Calculated properties

Si [Fd-3m], Bi on Si's site at the Lomer edge dislocation, Burgers vector 1/2⟨110⟩, line along ⟨110⟩, glide plane (001), core structure: 5/7 ring, one defect per 15.4 Å of line | r2SCAN (remark: this method missed its lab check; the crystal between the cell's cores is strongly sheared) | defect–dislocation binding energy for q = +1, positive for attraction: 0.98 eV
In2O3 in the amorphous state, In atom (neighbours O at 2.12, 2.14, 2.15, 2.18 and 2.18 Å; nearest metal In at 3.18 Å; 2.69 Å from the defect) at interstitial H (charge +1; as a hydroxyl; nearest metals In at 2.7 Å, In at 2.7 Å, In at 2.8 Å, In at 3.1 Å and In at 3.3 Å) | r2SCAN (remark: such values missed their lab check, which had only other elements; a learned potential made the glass; includes a lasting rearrangement of the glass) | ¹¹⁵In C_Q: 191 MHz | EFG asymmetry parameter η: 0.32
gas-phase dissociative ionization e⁻ + GaMe2(NH2) → GaMe(NH2)⁺ + CH3 + 2 e⁻ | CCSD(T)//ωB97X-D3(BJ) (remark: not checked against measurements) | 0 K thermochemical threshold energy: 9.62 eV
InGaZnO4 in the amorphous state, O atom (of a hydroxyl; neighbours Ga at 1.98 Å (which has 5 O), In at 2.21 Å (5 O), In at 2.54 Å (6 O); H at 0.975 Å; 0.98 Å from the defect) at interstitial H (charge +1; as a hydroxyl; nearest metals Ga at 2.5 Å, In at 2.7 Å, In at 2.8 Å, Ga at 3.1 Å and In at 3.1 Å) | r2SCAN ΔSCF (remark: a learned potential made the glass; without the cell's charged background, about 0.2 eV higher per unit of positive charge) | O 1s XPS binding energy shift vs. the mean over O atoms in the defect-free film: 1.95 eV
gas-phase ligand exchange MoO2(acac)2 + Si2H6 → MoH(O)2(acac) + CH3C(O)CHC(CH3)OSiH2SiH3, acac: acetylacetonate | PBE0-D3(BJ)//ωB97X-D3(BJ) (remark: not checked against measurements; part of the path wasn't followed, so the barrier may be higher) | Δ‡H at 298 K (singlet PES, referenced to separated reactants): 124.5 kJ/mol
amorphous oxide of In and Ga in the atomic ratio 1:1, O atom (bonded to 3 In and 1 Ga at 1.93 to 2.25 Å), defect-free, quenched sample 3 | r2SCAN with semicore states (remark: such values missed their lab check; a learned potential made the glass) | oxygen-17 quadrupolar coupling C_Q: 2.56 MHz
the gas-phase dissociative ionization e⁻ + Sc(OH)2 → Sc(OH) + OH⁺ + 2 e⁻ | r2SCAN-D4//ωB97X-D3(BJ) (remark: not checked against measurements) | 0 K thermochemical threshold energy: 18.21 eV
yttrium nickel phosphide YNi2P2 [#139], r2SCAN structure | HSE06 | Fermi velocity averaged over the Fermi surface: 7.48 ×10⁵ m/s
decomposition CH3CH* → CH3C* + H* over MnP-structured RhSi (011), Si termination, axes b < a < c | r2SCAN+rVV10//rev-vdW-DF2 (remark: not checked against measurements) | ΔE_rxn (species adsorbed separately): 0.88 eV
H-transfer step from adsorbed CH3CNCH to the Ir(111) surface, CH3CNCH* → CH2CNCH* + H* | optB88-vdW//rev-vdW-DF2 (remark: not checked against measurements) | ΔE_rxn (species adsorbed separately): 0.00 eV
adsorbate-free amorphous Al2O3, ligand transfer O* + SiF4 → O-SiF3* + F*, which hands F to a top Al atom (originally bonded to 3 O), 1.11 nm² cell | r2SCAN+rVV10 (remark: one patch of a glass that a learned potential made) | F-Al distance of the newly formed bond in the product: 1.67 angstrom | Si-O distance of the newly formed bond in the product: 1.63 angstrom
OH-terminated anatase TiO2(001) (4.7 terminal OH nm⁻²), C atom (bonded to 3 H and Si; one of 3 alike) of intact adsorbed SiMe3(NMe2), coverage 0.78 per nm² | r2SCAN ΔSCF on r2SCAN+rVV10 geometries (remark: its lab check passed, but had no case like this; the real surface's full reconstruction is left out; at best metastable, as a reacted form is lower) | binding energy E_b of the carbon 1s level with respect to the vacuum level of the surface without adsorbates (calibrated to one measured line): 289.30 eV
silyl-transfer reaction SiF4 + SiH4 → SiH3SiF3 + HF in the gas phase | ωB97X-D3(BJ) | Δ‡S at 298 K and 1 bar (singlet PES, referenced to separated reactants): -123.9 J/(mol K) | ZPE contribution to ΔH‡ relative to the separated reactants on the singlet surface: -1.8 kJ/mol
H adsorbed on free-standing single-layer h-BN | r2SCAN+rVV10 (remark: the conduction band edge is a weakly bound state; such values missed their lab check) | (+/0) CTL below the CBM: 3.23 eV | (0/-) CTL below the CBM: 2.82 eV
interstitial Ru in amorphous Ta50C25N25, relaxed from the largest voids, mean over sites | RPBE on r2SCAN geometries (remark: not checked against measurements; a learned potential made the glass; the glass settled further at some sites) | insertion energy relative to bulk Ru: 0.44 eV
α-AlF3(01-12) with one added AlF3 unit, reaction Al(hfac)3* → Al(hfac)3(g) at the added Al atom (originally bonded to 5 F), 1.92 nm² cell | ωB97M-V//r2SCAN+rVV10 (remark: not checked against measurements; a state may be metastable) | energy cost of releasing the etch product from the surface into the gas phase: 3.36 eV
the reaction Si2* → 2 Si* on Si-terminated C54-TiSi2(111) | optB88-vdW//rev-vdW-DF2 (remark: the same calculation in rev-vdW-DF2 missed its lab check; the saddle has no imaginary mode on a rigid slab; the surface itself rearranges) | E_a from the adsorbed reactant: 0.59 eV
heavily titanium-doped SnO2 (P42/mnm) with 3.12% tin-site substitution (8.6×10²⁰ cm⁻³), periodic array of neutral dopants, at the undoped r2SCAN lattice, no spin-orbit coupling | LAK on r2SCAN geometries (remark: not checked against measurements) | change in VBM energy due to doping, with the host atom cores as reference: 0.028 eV | fraction of spectral weight preserved at the valence band edge: 99 % | Ti share of the VB edge: 0.0 % | doping-induced conduction band edge shift (aligned at the host cores): 0.099 eV | spectral weight retained by the conduction band edge: 96 % | Ti contribution to the conduction band minimum: 0.6 %
clean (110) surface of NiAl, surface Al atom (bonded to 6 Ni and 2 Al, and to O of the adsorbate; 0.2 Å above the adsorbate-free surface's top heavy atom) beside intact adsorbed AlMe2(OiPr), coverage 1.08 per nm² | PBEsol ΔSCF on r2SCAN+rVV10 geometries (remark: its lab check passed, but had no case like this) | Al 2p3/2 BE shift from the substrate signal: 0.32 eV
calcium fluoride CaF2 [#225], (211)-oriented surface, fluorite-type structure, 15.5 Å slab, relaxed in the 1×1 cell, cut between atomic planes 1.11 Å apart, with Ca and F outermost on both sides | r2SCAN (remark: may depend on the slab's thickness; may be a surface state) | binding energy of the highest occupied state relative to the vacuum level: 8.40 eV
amorphous In-Zn oxide (In:Zn = 1:1), O atom (of a hydroxyl; neighbours In at 2.14 Å (which has 6 O), In at 2.19 Å (6 O), In at 2.39 Å (6 O); H at 0.989 Å; 0.99 Å from the defect) at an O vacancy holding two H (charge +2; as one H on metal and a hydroxyl; the missing O was bonded to 4 In; nearest metals In at 2.0 Å, In at 2.1 Å, In at 2.4 Å, In at 2.6 Å and In at 3.5 Å) | r2SCAN (remark: not checked against measurements; a learned potential made the glass; without the cell's charged background, about 0.2 eV higher per unit of positive charge; with the core hole its sign may differ) | initial-state chemical shift of the O 1s binding energy from its mean in the defect-free film: 0.63 eV | initial-state contribution to the O 1s binding energy shift, referenced to the same atom with no defect present: 0.88 eV
SiO2 on 4H-SiC(1-100), C atom (bonded to 3 Si at 1.78 to 1.79 Å; 0.0 Å from the defect's centre; 0.2 Å into the 4H-SiC from the interface) at a C dangling bond (backed by three Si) (charge -1; 0.2 Å into the 4H-SiC from the interface) in a stack | HSE06 ΔSCF (remark: atoms' shifts narrowly missed their lab check; one small model of the interface) | ΔE_B(C 1s) relative to the mean E_B inside the 4H-SiC without the defect: -2.31 eV
B3-type GaN with Sc at 25% cation-site occupancy, stress-free, one quasi-random Ga36Sc12N48 cell | LDA (remark: not checked against measurements) | energy difference from the wurtzite phase, E − E_wurtzite: 32.8 meV per formula unit
InAs (F-43m) with Se on 3.12% of the As sites (5.6×10²⁰ cm⁻³), periodic array of neutral dopants, at the undoped r2SCAN+rVV10 lattice, no spin-orbit coupling | HSE06 on r2SCAN geometries (remark: not checked against measurements) | rms electron–impurity matrix element times supercell volume at momentum transfer 0.90 Å⁻¹, 1.27 eV from the band edge: 51 eV Å³
the aqueous cleavage of the Hf-N bond of Hf(OH)3-NHHf(OH)3 (a cluster model of the oxidised surface of a nitride of Hf) by HF2⁻, 3 further explicit waters, etchant at 1 mol/L, a path on which the metal first binds the new group | r2SCAN-D4/SMD//B3LYP-D4 (remark: this method missed its lab check; the change with temperature is unreliable; the metal has fewer neighbors than in many solids, so may react far more easily than its film; the metal may hold too few waters; ωB97M-V's barriers on metals are below measured ones; forms with a further bridge, which can be much lower, were left out) | decadic logarithm of the Eyring–Polanyi rate per bond in s⁻¹ at 80 °C with etchant at 1 mol dm⁻³: -0.3
a 5-atom Sn cluster on Ru(0001), unreacted with the surface | RPBE (remark: the same calculation in r2SCAN+rVV10 missed its lab check) | energy of the heaped or upright form less the flat-lying form: 1.16 eV
gas-phase dissociation SeH(tBu) → SeH + tBu | B2GP-PLYP-D3(BJ)//ωB97X-D3(BJ) (remark: not checked against measurements) | BDE(0 K): 2.49 eV
β-Ga2O3 [C2/m], P on O's site, threefold (two tetrahedral Ga neighbors) O site, charge +1, P relaxed off the site, no free-carrier scattering, 1e20 defects/cm³ | HSE06 (partly with r2SCAN force constants) + T-matrix and Boltzmann transport (remark: the same calculation in r2SCAN missed its lab check on dopants that give free carriers; the defect's scattering is probably a little low) | average phonon-defect scattering rate at 1.5 THz due to force-constant changes only: 2.3 ns⁻¹ | average phonon-defect scattering rate at 2 THz due to force-constant changes only: 14 ns⁻¹ | average phonon-defect scattering rate at 3 THz due to force-constant changes only: 110 ns⁻¹ | average phonon-defect scattering rate at 4 THz due to force-constant changes only: 120 ns⁻¹ | average phonon-defect scattering rate at 6 THz due to force-constant changes only: 100 ns⁻¹
magnesium and tantalum co-doped AlN, hexagonal BN-like polymorph with planarity enforced, 16.7% and 8.33% of cation sites respectively, clamped to the wurtzite phase's (0001) plane at -1% biaxial strain, one quasi-random Al36Mg8Ta4N48 cell | r2SCAN (remark: the same calculation in HSE06 missed its lab check) | theoretical energy gap (counting any defect levels): 0.8 eV
amorphous SiO2 with 4.1×10¹⁴ OH/cm², reaction [C2H3O2]* + Mo(NtBu)2(NMe2)2 → NMe2* + [C2H3O2]Mo(NtBu)2(NMe2) (Mo(NtBu)2(NMe2)2 = bis(tert-butylimido)bis(dimethylamido)molybdenum) at a full inhibitor layer of acetic acid (bound by AcOH + OH* → C2H3O2* + H2O; 3.4 per nm²), less one molecule per cell,, 1.45 nm² cell, gas at 10 Pa | transition-state theory on HSE06-D3(BJ)//r2SCAN+rVV10 (remark: not checked against measurements; an unconfirmed saddle; one patch of a glass that a learned potential made; the separated products may be too high; the slab has a lower form; with estimated vibrations) | log10 of the net turnover frequency in s⁻¹ at 150 °C, neglecting competing reactions: -5.0 | log10 of the net turnover frequency in s⁻¹ at 250 °C, neglecting competing reactions: -4.7 | log10 of the net turnover frequency in s⁻¹ at 350 °C, neglecting competing reactions: -4.5
GaCl(NSi2H6) + Cl⁺ + 2e⁻ channel in the electron ionization of gas-phase GaCl2(NSi2H6) | ωB97M-V//ωB97X-D3(BJ) (remark: not checked against measurements) | 0 K thermochemical threshold energy: 17.25 eV
Al(C2H5)2 + RuCl4 → Al(C2H5)2Cl + RuCl3 reaction with all species adsorbed on Al-terminated RuAl(100) | harmonic transition-state theory on rev-vdW-DF2 (remark: this method missed its lab check on barriers) | log₁₀(k_1/s⁻¹), forward step, per site with θ = 1 for each adsorbed reactant, T = 200 °C: 11.1 | log₁₀(k_1/s⁻¹), forward step, per site with θ = 1 for each adsorbed reactant, T = 300 °C: 11.3 | log₁₀(k_1/s⁻¹), forward step, per site with θ = 1 for each adsorbed reactant, T = 400 °C: 11.5